rhombohedral NiS, neutral point defect Ni_i, Ni-rich limit, 30-atom supercell; DFT (PBEsol); E_f 0.66 eV
BaSrTi2O6 (R3m), neutral point defect V_O (5-fold site), relative to the pure elements, supercell of 30 atoms; DFT (PBEsol); E_f 5.23 eV
TiTaSi4 (F222), neutral Ta vacancy, 36-atom cell, from the pure elements; PET-OMat-S (machine-learned potential); E_f 3.49 eV
ordered Si0.75Ge0.25O2 (C2), neutral point defect V_O (site 2 of 4), relative to the pure elements, supercell of 24 atoms; MACE-MPA-0+D3(BJ) (machine-learned potential); E_f 5.60 eV
Ta2NbAl9 (C2/m), neutral Ta vacancy, 36-atom cell, from the pure elements; PET-OMat-S (machine-learned potential); E_f 2.03 eV
anatase HfO2, neutral point defect V_O, O-rich limit, 30-atom supercell; DFT (PBE) (remark: doubtful: it includes the strain energy of another functional's geometry); E_f 6.38 eV
Si7Ge (Cm), neutral Ge vacancy, 32-atom cell, Si-rich; r2SCAN meta-GGA; E_f 3.34 eV
Ga3AsSb2 (I-4m2), neutral point defect As_Sb, relative to the pure elements, supercell of 30 atoms; PBEsol+D3(BJ) (remark: doubtful: it includes the strain energy of another functional's geometry); E_f -0.23 eV
GeSb2STe3, neutral point defect Sb_S in a sheet, relative to the pure elements, supercell of 28 atoms; revTPSS (remark: doubtful: it includes the strain energy of another functional's geometry); E_f 1.06 eV
rock-salt PbSe (Fm-3m), neutral Pb interstitial, 32-atom cell, Pb-rich; PET-OMat-S (machine-learned potential); E_f 2.10 eV
CdZn3S4 (P3m1), neutral Cd vacancy, 32-atom cell, from the pure elements; DFT-LDA (remark: doubtful: it includes the strain energy of another functional's geometry); E_f 3.53 eV
matlockite-type BaFI (P4/nmm), neutral point defect I_i, relative to the pure elements, supercell of 24 atoms; SevenNet-0 (machine-learned potential) (remark: doubtful: it relaxed to a cell whose proportions differ from the given one's by over 8%); E_f 1.43 eV